r2SCAN run on Ti2PdPtGa2 (space group P-6m2) finished: bulk modulus = 160 GPa